Simulation summary

[GGA-PBEsol] bare Ru(0001), band of the antisymmetric C-H stretch of CH3 bonded to C (4 modes per cell) at the reacting site after the step ZnEt* → Zn* + Et* (earlier: ZnEt2 dissociates at its bond to Et), 1.0 nm² cell (remark: the product may have lower forms): mean length of the stretching bonds = 1.103 Å
[r2SCAN+rVV10 with HSE06 band edges] ordered Mg0.75Cd0.25Te (space group P-43m), Gd on the Cd site (Gd_Cd), ordered alloy, elemental reference states for all atomic chemical potentials (remark: the guest's 4f shell is frozen; not checked against measurements): formation energy with Fermi level in mid gap = -1.63 eV, most stable charge with Fermi level in mid gap = 1 e
[RPBE] diffusion of the pair of substitutional Sn and a vacancy on Al sites along the Σ5 (310)[001] symmetric tilt grain boundary in CsCl-type IrAl (remark: not checked against measurements): segregation energy from the same defect in bulk IrAl (negative if bound) = -1.58 eV
[transition-state theory on r2SCAN+rVV10] (101) face of α-cristobalite (SiO2) bearing 4.9 single silanols (≡Si–OH) per square nanometre, reaction O-Ti(OMe)3* + H2O → O-Ti(OH)(OMe)2* + MeOH (co-reactant's ligand exchange; following O-H* + Ti(OMe)4 → O-Ti(OMe)3* + MeOH; the grafted Ti is bonded to one O and one OH of the surface), in-plane supercell area of 1.63 nm² (remark: this method missed its lab check on barriers; the products lie above the transition state): log10 of the rate constant of crossing the barrier in s⁻¹ (from the adsorbed state, 100 °C) = 9.1, log10 of the rate constant of crossing the barrier in s⁻¹ (from the adsorbed state, 200 °C) = 9.7, log10 of the rate constant of crossing the barrier in s⁻¹ (from the adsorbed state, 300 °C) = 10.1, log10 of the rate constant of crossing the barrier in s⁻¹ (from the adsorbed state, 400 °C) = 10.4
[rev-vdW-DF2] dissociation of AlH(CH3)2* into Al(CH3)2* and H* on the Al-terminated RuAl(100) surface precovered with 14.9 Al atoms/nm², in-plane cell area 1.07 nm² (remark: this method missed its lab check on clean surfaces' barriers; the barrier may be too high, as the path starts above the reactants' lowest state; the layer is metastable): activation barrier from the adsorbed reactant = 0.34 eV, reverse activation barrier from the separately adsorbed products = 0.21 eV, energy of the transition state relative to the gas-phase reactant = -1.12 eV, energy of the transition state less that on the clean surface, both relative to the gas = -0.21 eV
[HSE06 hybrid DFT] θ-aluminium oxide (space group C2/m), Hf on the Al site paired with an Al vacancy defect (Hf_Al–v_Al), charge 0, spin 1, on the Al site with 4 O at a mean 1.77 Å and the Al site with 4 O at a mean 1.77 Å, about Cs symmetry, nucleus: O with 3 Al at 1.77 to 1.89 Å, 2.49 Å from the atom with the most spin, mean of 2 alike (remark: the ground state is unsure): isotropic ¹⁷O hyperfine coupling a = -12.6 MHz, axial ¹⁷O hyperfine coupling b (A∥ = a + 2b) = -8.54 MHz, quadrupole coupling eQVzz/h of ¹⁷O = 1.91 MHz, field-gradient asymmetry η = 0.57, net spin on the atom (in its Voronoi cell) = 0.095 electrons, net s spin on the atom (in its PAW sphere) = 0.004 electrons
[r2SCAN meta-GGA] Ni at the coincidence-site-lattice interface Rh(111)/bcc Ta(110), 0.75 nm² of interface per solute atom, supercell with 6:5 surface cells, rotation angle 19.5°, in-plane strains in Ta of -0.4% and -2.4% (remark: not checked against measurements; an idealized interface, with no sites tried inside the Ta; the host has moments that may be an artifact; the conductor would break within itself first): free-surface segregation energy from a substitutional site in bulk Rh (negative if bound) (solute on the Rh fracture surface) = -0.20 eV
[HSE06 on r2SCAN geometries] α-Ga2O3 (R-3c) with Zr on 6.25% of the Ga sites (2.6×10²¹ cm⁻³), periodic array of neutral dopants, at the undoped r2SCAN lattice, no spin-orbit coupling (remark: not checked against measurements): mean energy of the Zr d level in the conduction band (above the valence band edge) = 6.87 eV, bottom of the Zr d level in the conduction band (above the valence band edge) = 6.77 eV, top of the Zr d level in the conduction band (above the valence band edge) = 6.98 eV, filling of the Zr d level in the conduction band = 0.0 %, share on Zr of the Zr d level in the conduction band = 73 %
[harmonic transition-state theory on RPBE//rev-vdW-DF2] reaction Cu(CF3C(O)CC(CF3)O)(cod)* → Cu(cod)* + CF3C(O)CC(CF3)O* on Al/Cu-terminated η2-CuAl(001) (axes b < c < a), cod: 1,5-cyclooctadiene: log10 of the forward rate constant in s⁻¹ (200 °C) = 11.0, log10 of the forward rate constant in s⁻¹ (300 °C) = 11.3, log10 of the forward rate constant in s⁻¹ (400 °C) = 11.6, log10 of the backward rate constant in s⁻¹ (300 °C, per site at unit coverages) = 6.6
[TASK] near-interface Al_In in an a-Al2O3/a-In3GaZn2O8 stack, 5-coordinated site (all O) in amorphous Al2O3, 0.1 Å away from interface 1 (remark: one site in one model; one charge is only metastable; the glass itself may hold the carrier; involves a charge at which the stack's own anions bond to each other; the same calculation in HSE06 missed its lab check): transition level above valence band of amorphous In3GaZn2O8 (+2/+1) = -0.20 eV, transition level above valence band of amorphous In3GaZn2O8 (+2/0) = -0.23 eV
[r2SCAN on HSE06 geometries] ordered Hf0.5Zr0.5O2 (space group Pc), N on the O site paired with Ta on the Hf site (N_O–Ta_Hf), polar orthorhombic phase, Hf and Zr in alternate (001) planes, charge +1, spin 1/2, on the O site with 2 Hf and 1 Zr at a mean 2.11 Å, about C1 symmetry, nucleus: Hf with 6 O at 2.03 to 2.24 Å and 1 N at 2.25 Å, 2.25 Å from the atom with the most spin (remark: this charge is never the stable one): net spin on the atom (in its Voronoi cell) = -0.008 electrons
[r2SCAN on HSE06 geometries] C (space group Fd-3m), N on C's site next to S on C's site, charge 0, spin 1/2, about Cs symmetry, nucleus: C with 3 C at 1.50 to 1.54 Å and 1 S at 1.68 Å, 1.68 Å from the atom with the most spin, mean of 2 alike (remark: this charge is never the stable one; in a test radical the isotropic part was over 25% off the all-electron value): isotropic ¹³C hyperfine coupling a = 56.4 MHz, axial ¹³C hyperfine coupling b (A∥ = a + 2b) = 2.90 MHz
[r2SCAN meta-GGA] Te-site-doped CdTe (F-43m) with 2.3×10²⁰ As atoms per cm³ (1.56% of that sublattice), periodically arranged neutral impurities, cell dimensions from r2SCAN+rVV10 for the undoped crystal, no spin-orbit interaction (remark: not checked against measurements): band velocity relative to the undoped band's (corrected for the array's band folding, at the Fermi surface) = 0.94, spectral weight kept by the unfolded band (at the Fermi surface) = 86 %, share of the band on As (at the Fermi surface) = 5.4 %, share of the band on the replaced atom before doping (at the Fermi surface) = 1.3 %
[HSE06 hybrid DFT] amorphous 2:3:1 indium-gallium-zinc oxide, O vacancy holding one H (charge 0; as H on metal; the missing O was bonded to 2 In, 1 Ga and 1 Zn; nearest metals In at 2.0 Å, Zn at 2.2 Å, Ga at 2.4 Å, In at 2.9 Å and Ga at 3.5 Å) (remark: not checked against measurements; a learned potential made the glass; it may ionize in a larger cell): energy relative to the mean of the two neighbouring charge states (positive if this form is never stable) = 0.98 eV
[GGA-PBEsol] Ni (space group Fm-3m), in shear on (111) along [-1-12], other stresses relaxed: volume change (at 1.4% shear strain) = 0.0 %, volume change (at 3.5% shear strain) = 0.1 %, volume change (at 7% shear strain) = 0.2 %, volume change (at 10.5% shear strain) = 0.5 %, volume change (at 14% shear strain) = 0.8 %
[r2SCAN meta-GGA] hydrogen-doped anatase TiO2 (I41/amd), 0.781% O-site substitution, 4.6×10²⁰ cm⁻³, neutral dopants arranged periodically, fixed undoped r2SCAN cell, without spin-orbit interaction (remark: not checked against measurements): number of free electrons per dopant = 1
[TASK on r2SCAN+rVV10 geometries] shorted FeCAP made of (001)-oriented Pca21 HfO2 and (0001)-oriented, boron-terminated ZrB2 electrodes, 8-cation-layer monodomain film, abrupt interfaces, AlB2-type ZrB2 electrodes strained to match, cubic fluorite as the polarization reference (remark: the same calculation in r2SCAN+rVV10 missed its lab check; includes any change in the interface's bonding): change in the electron barrier on polarization switching (pointing away from the electrode minus toward it) = -1.23 eV
[r2SCAN meta-GGA] elemental silicon (space group Fd-3m), Ta on Si's site at the Frank partial of vacancy type, Burgers vector 1/3⟨111⟩, line along ⟨110⟩, fault plane (111), core structure: 5/7 ring, with every atom fourfold, one defect per 15.4 Å of line (remark: not checked against measurements): transition level above the bulk valence band (+1/0, at the core) = 0.24 eV, transition level above the bulk valence band (+1/0, in the bulk) = 0.15 eV, transition level above the bulk valence band (0/-1, in the bulk) = 0.51 eV
[HSE06 hybrid DFT] wurtzite aluminium nitride, Li on the Al site (Li_Al), charge -1, spin 1/2, about C3v symmetry, nucleus: Li with 4 N at 1.95 to 2.37 Å, part of the defect, 2.37 Å from the atom with the most spin: net p spin on the atom (in its PAW sphere) = 0.001 electrons
[r2SCAN with a full core hole] non-crystalline InGaZnO4 formed by cooling at 3 kelvin per picosecond, O atom (of a hydroxyl; neighbours Ga at 1.88 Å (which has 4 O), In at 2.18 Å (6 O); H at 0.997 Å; 1.0 Å from the defect) at interstitial H (charge +1; as a hydroxyl; nearest metals Ga at 2.3 Å, In at 2.5 Å, In at 2.8 Å, In at 3.1 Å and Zn at 3.2 Å), 1 eV broadening, energies calibrated against the measured ZnO peak (remark: such values missed their lab check; a learned potential made the glass): onset of the O K-edge absorption (where the cross-section reaches 0.25 Mb) = 533.34 eV, centroid of the O K-edge absorption (over 528 to 548 eV) = 539.55 eV, peak energy of the O K-edge absorption (1st of 2 peaks) = 534.8 eV, peak energy of the O K-edge absorption (2nd of 2 peaks) = 539.9 eV
[GGA-PBEsol] Ni segregant at the N-terminated Mo(110)/TiN(111) coincidence interface, areal solute density 1/0.98 nm⁻², commensurate 14:13 surface cells, θ = 0.8°, ε(TiN) = 0.2%, -2.7% (remark: the same calculation in r2SCAN missed its lab check; an idealized interface, with no sites tried inside the TiN; the fracture surfaces are metastable): Rice-Wang change in the work of separation per solute atom (negative if embrittling) (solute on the TiN fracture surface) = -0.63 eV
[r2SCAN meta-GGA] wurtzite gallium(III) nitride (space group P6_3mc), As on the N site paired with F on the N site (As_N–F_N), total magnetization (μB): 1 for q = +1, 0 for q = 0 (remark: one charge is never the lowest (negative U); such barriers missed their lab check, and real ones can be far lower): classical capture barrier from the configuration-coordinate curves (electron capture at charge +1) = 0.00 eV, Marcus capture barrier (electron capture at charge +1) = 0.00 eV, Marcus capture barrier (hole capture at charge 0) = 0.07 eV
[harmonic transition-state theory on RPBE//rev-vdW-DF2] reaction SiH3CH3* → SiH2CH3* + H* on Si-terminated PtSi(011) (axes b < a < c) precovered with 3.8 CH2CHCH2 per nm², in-plane cell area 1.58 nm²: log10 of the backward rate constant in s⁻¹ (300 °C, per site at unit coverages) = -3.9, log10 of the reaction probability per collision from the gas (300 °C, if the layer doesn't block it) = -18.6
[ωB97M-V/SMD//B3LYP-D4] H3O⁺-mediated Mo–O bond hydrolysis in MoO2(OH)–OMoO2OH (MoO3 cluster model) in aqueous solution, no explicit water beyond the model, etchant concentration 1 mol·L⁻¹, hydrolysis mechanism (remark: this method missed its lab check; includes the metal's uptake of water; the metal may hold too few waters; with so few waters the separated reactants lie too high, so the etchant seems too reactive; forms with a further bridge, which can be much lower, were left out): electronic energy of the reactant complex relative to the separated reactants = -46.0 kJ/mol, electronic energy of the transition state relative to the separated reactants (Mo-O breaks) = -0.7 kJ/mol, electronic energy of the product complex relative to the separated reactants = 0.9 kJ/mol
[r2SCAN meta-GGA] molybdenum (space group Im-3m), Al-B pair (Al on Mo's site and interstitial B), 108-site supercell, pair separation 2.21 Å, 4 common host neighbors, B coordinated by 5 Mo: change in the relaxation volume on pairing = 0.2 Å³, largest displacement of a host atom = 0.40 Å, Bader charge of Al = 1.27 e, shortest Al-Mo distance = 2.76 Å, displacement of Al off the lattice site = 0.01 Å, Bader charge of B = -1.25 e
[r2SCAN meta-GGA] amorphous 10:1:1 indium-gallium-zinc oxide, In atom (bonded to 6 O; 2.80 Å from the defect) at an O vacancy with one H 3.1 Å away (charge -1; as H on metal; the missing O was bonded to 4 In; the metals nearest to the vacant site are In at 1.7 Å, In at 1.9 Å, In at 2.2 Å, In at 3.1 Å and In at 3.7 Å) (remark: not checked against measurements; a learned potential made the glass; it may ionize in a larger cell; metals trap two of the electrons, and in HSE06 such forms are almost never as stable as charge +1; without the cell's charged background, about 0.2 eV higher per unit of positive charge; with the core hole its sign may differ): initial-state In 1s binding-energy shift (relative to its element's mean in the defect-free film) = -0.14 eV, initial-state In 1s binding-energy shift (relative to the same atom without the defect) = 0.23 eV
[LAK with a full core hole on r2SCAN geometries] a-InGaO (In:Ga = 2:1), O atom (neighbours Ga at 1.86 Å (which has 4 O), Ga at 1.89 Å (6 O), In at 2.17 Å (6 O)), sample 8, generated by quenching, no defect introduced, smeared by 1 eV, energy axis anchored to the peak position measured for ZnO (remark: not checked against measurements; a learned potential made the glass): peak cross-section of the O K-edge absorption (1st of 2 peaks) = 1.19 Mb, peak cross-section of the O K-edge absorption (2nd of 2 peaks) = 0.79 Mb
[HSE06 ΔSCF on r2SCAN+rVV10 geometries] surface-hydroxylated m-HfO2(-111) (2.3 OH_t and 2.3 OH_br per nm²), surface O atom (bonded to 3 Hf, and to Si of the adsorbate; 1.3 Å below the adsorbate-free surface's top heavy atom) beside the adsorbed product of the step O-Si(OEt)3* + H2O → O-Si(OH)(OEt)2* + EtOH (earlier: Si(OEt)4 binds at O-H and loses OEt as EtOH), at a coverage of 0.76/nm² (remark: its lab check passed, but had no case like this; the product may have lower forms): core-level O 1s binding energy (from the vacuum level of the adsorbate-free surface, calibrated to one measured line) = 535.46 eV, core-level O 1s binding-energy shift (relative to the substrate's own line) = 0.27 eV
[DD-RSH-CAM] cubic boron monoarsenide, Mn interstitial (Mn_i): distance from the Mn atom to its nearest neighbour, B (charge +2) = 2.15 Å, distance from the Mn atom to its nearest neighbour, B (charge +1) = 2.11 Å, distance from the Mn atom to its nearest neighbour, B (charge 0) = 2.07 Å
[PBEsol on r2SCAN geometries] vanadium mononitride (space group P-6m2), vacancy-assisted Y migration, substitutional on the V site, paired with a V vacancy, chemical potentials limited by the elemental phases or spontaneous vacancy formation, competing compounds neglected (remark: the same calculation in r2SCAN missed its lab check; a structure wasn't relaxed in its final electronic state; diffusion in real samples may be far faster): activation energy of diffusion with equilibrium vacancies (V-rich) = 6.52 eV, activation energy of diffusion with equilibrium vacancies (N-rich) = 3.77 eV
[HSE06 hybrid DFT] Nb_ad on free-standing ML 2H-WS2 (remark: the same atoms are lower as another defect; such sites, shapes and spins missed their lab check): net spin moment (charge +2) = 3 μB, distance from the Nb atom to its nearest neighbour, S (charge +2) = 2.48 Å, height of the Nb atom above the sheet's outer atomic plane (charge +2) = 1.66 Å, Bader charge of the Nb atom (charge +2) = 1.33 e, net spin moment (charge +1) = 4 μB, distance from the Nb atom to its nearest neighbour, S (charge +1) = 2.46 Å
[r2SCAN meta-GGA] rock salt magnesia, C on the O site (C_O): Bader charge of the C atom (defect charge +6) = 1.82 e